Simulation summary

PBE run on D0a MoNi3, (100) surface plane, 8.5 Å film finished: workfunction = 4.98 eV